| Crystal | Symmetry | Theory | Remark | Formation enthalpy [eV/atom] | experiment |
|---|---|---|---|---|---|
| AlTi | Cmme | PET-OMAD-S (machine-learned potential) | - | -0.2 | AlTi (L10 (γ), P4/mmm): formation enthalpy -75.3 kJ/mol (298 K) |
| MgPbHgSnTe4 | P2/m, No. 10 | revTPSS | doubtful: it includes the strain energy of another functional's geometry | -0.4 | - |
| Mg6Se5O | P31m, No. 157 | r2SCAN-L | - | -1.6 | - |
| Hf2Mn | I4/mmm | mBEEF | - | 0.0 | - |
| NbRuIrMo | Pmmm, No. 47 | vdW-DF-C09 | - | -0.2 | - |
| SrAgI5Br | P1 | MS-PBEl | doubtful: it includes the strain energy of another functional's geometry | -0.7 | - |
| Cs2Rb2Au2HCl | P2/m, No. 10 | PET-OMat-S (machine-learned potential) | - | -0.7 | - |
| In2AlAs3 | C2221, No. 20 | r2SCAN | - | -0.5 | - |
| Zn2AuCu | P4/mmm, No. 123 | PBEsol | - | -0.2 | - |
| Pb2Zn2SSe3 | R3m, No. 160 | MACE-MPA-0 (machine-learned potential) | - | -0.5 | - |
| ZrTi2S3H3Br3 | Cm, No. 8 | PET-OMat-S+D3(BJ) (machine-learned potential) | - | -1.2 | - |
| Ag2Au2SnSb | P4mm, No. 99 | r2SCAN+rVV10 | - | 0.0 | - |
| Sc2RuNi | Fm-3m, No. 225 | RPA@r2SCAN | - | -0.6 | - |
| spinel magnesium orthogermanate | - | PBEsol+D3(BJ) | - | -2.5 | - |
| Ga2C | P63/mmc, No. 194 | PBEsol | - | 0.5 | - |
| HfCoP | P-6m2 | r2SCAN | - | -1.0 | - |
| La2Cu | P-3m1, No. 164 | r2SCAN | - | 0.1 | - |
| Sr2Pt2Cd | Immm | rev-vdW-DF2 | - | -0.7 | - |
| BaCu2SiTe3Se | Cm, No. 8 | vdW-DF2 | doubtful: it relaxed to a cell whose proportions differ from the given one's by over 8% | -0.6 | - |
| tungsten triselenide | Imma, No. 74 | r2SCAN | - | -0.1 | - |
| WNi3Zn2 | P4/mmm, No. 123 | r2SCAN-L | - | -0.2 | - |
| CaY2Te3 | P-3m1, No. 164 | LDA | - | -1.5 | - |
| CsZnSb | P63/mmc, No. 194 | r2SCAN | - | -0.5 | - |
| NaIn2ClBr2 | I4/mmm, No. 139 | r2SCAN | - | -1.2 | - |
| Zr3Ga5 | Pmmm, No. 47 | PBEsol | - | -0.6 | - |
| Cs4Au4Se2TeS | Imm2 | HSE06 | - | -0.8 | - |
| BiInSe2 | R3m | AM05 | doubtful: it includes the strain energy of another functional's geometry | -0.3 | - |
| BaRu | P63/mmc, No. 194 | r2SCAN | - | 0.4 | - |
| YHfCu4Al2 | P-6m2, No. 187 | MACE-MPA-0 (machine-learned potential) | - | -0.3 | - |
| SnSTe | P63mc, No. 186 | rVV10 | - | -0.2 | - |
| BaCaCu2Ag2 | P-3m1 | r2SCAN+SOC | - | -0.1 | - |
| Al5N4 | R-3m, No. 166 | HSE06+D3(BJ) | - | -1.2 | - |